Computed values

formula  space group  system  theory  calculated band-gap energy [eV]
Al5GaP4Sb2  Cm  in the GaAl5P4As2 lattice  rSCAN  0.81